DFT results

the reaction Al(C2H5)I2* → AlI2* + C2H5* on Al-terminated D023-ZrAl3(110) by r²SCAN+rVV10//rev-vdW-DF2 (remark: the same calculation in rev-vdW-DF2 missed its lab check; the saddle has no imaginary mode on a rigid slab) → activation energy (E$_a$) relative to the adsorbed reactant state 0.25 eV, transition-state energy referenced to the vapor-phase reactant -2.03 eV
OH-terminated α-cristobalite SiO$_2$(101) with 4.9 single Si-OH groups per nm², band of the Si-O stretch of O bonded to Hf and Si (one mode per cell) at the reacting site after the step O-H* + Hf(MeCp)2Me(OMe) → O-Hf(MeCp)2Me* + MeOH, 1.6 nm² cell by rev-vdW-DF2 (remark: such values missed their lab check in r2SCAN+rVV10; the product may have lower forms) → harmonic frequency 997 cm-1
(001)-oriented polar orthorhombic ZrO$_2$ (space group Pca2_1) between short-circuited (110)-oriented tungsten electrodes, 8 cation planes thick, bcc W strained to fit the film, abrupt single-domain model, polarization counted from cubic fluorite, with 1/2 O removed for each outermost cation at its top interface, polarized toward the top interface by r²SCAN+rVV10 (remark: not checked against measurements; includes any change in the interface's reconstruction) → uncorrected reaction energy for oxygen loss from the stoichiometric interface, referred to O$_2$ at 0 K 4.72 eV per O removed
substrate-free Hf$_{0.5}$Zr$_{0.5}$O$_2$ film 8 cation layers thick, cut parallel to the (100) plane of the tetragonal P42/nmc crystal, indexed on a 3.6 × 3.6 × 5.2 Å cell, Hf and Zr in alternate planes, with 3 × (O replaced by NH) on each face per 37 Å² cell by LDA on r²SCAN+rVV10 geometries (remark: not checked against measurements; the bare film is only metastable; it may have no barrier to the lower form; only metastable) → E$_{sub}$ per O replaced by NH (referenced to the clean slab, NH$_3$ consumed, H$_2$O formed, negative if favored) 0.781 eV
Mn interstitial in a-InGaZnO$_4$, charge +4, Fermi level at mid-gap, mean over cells' lowest sites by r²SCAN+rVV10 on r²SCAN geometries (remark: not checked against measurements; a learned potential made the glass) → solution energy with bulk manganese as the reference state -3.79 eV, solution energy referenced to the isolated Mn atom -7.25 eV
Si(111)-F surface with 5.2 nm⁻² of additional adsorbed F on top of one F per top Si atom, reaction 1/2 F2(g) → F(surface), 1.15 nm² cell by r²SCAN+rVV10 (remark: this method missed its lab check on metals; a rebuilt layer, which a real surface needn't reach) → coverage-averaged reaction energy, 0 → this coverage -3.92 eV, average ΔE of reaction over the coverage range from 3.5 per nm² to the present coverage -4.12 eV
amorphous In-Ga-Zn-O (In:Ga:Zn = 3:1:1), In atom (bonded to 5 O; 3.49 Å from the defect) at an O vacancy with one H 3.9 Å away (charge -1; as H on metal; the missing O was bonded to 2 In and 1 Zn; the metals nearest to the vacant site are Ga at 1.1 Å, Zn at 1.8 Å, Zn at 2.0 Å, In at 3.3 Å and Zn at 3.4 Å) by r2SCAN (remark: not checked against measurements; a learned potential made the glass; it may ionize in a larger cell; metals trap two of the electrons, and in HSE06 such forms are almost never as stable as charge +1; without the cell's charged background, about 0.2 eV higher per unit of positive charge; with the core hole its sign may differ) → In 1s BE shift (initial state only) vs. mean In BE of the defect-free film 0.06 eV, initial-state In 1s core-level binding energy shift relative to the same atom in the defect-free structure -0.28 eV
zirconium diboride [P6/mmm], vacancy-mediated migration of bismuth, on Zr's site, paired with a vacancy of Zr by PBEsol on r²SCAN geometries (remark: not checked against measurements; may not be converged with the cell's size) → impurity–vacancy binding energy (positive if attractive) 0.52 eV